Calculated properties

Compound & Case & Functional & Effective coordination number of Zn & Mean bond length of Zn [Å] & Effective coordination number of Al & Mean bond length of Al [Å] & Effective coordination number of O & Mean bond length of O [Å] \\
\hline
wurtzite ZnO with aluminum substituted on 4.17% of cation sites and a compensating cation-vacancy concentration of 2.08% of cation sites & stress-free, Zn$_{45}$Al$_2$O$_{48}$ SQS supercell, one configuration & r²SCAN+rVV10 & 4.0 & 1.965 & 4.0 & 1.778 & 3.9 & 1.952 \\